Simulation summary

Task: estimate the CHGNet 0.3.0+D3(BJ) (machine-learned potential) result for LaSi2NbO8 (I-4m2) (+2.4% equibiaxial strain in (100)).
Answer: volume 12 Å³ per atom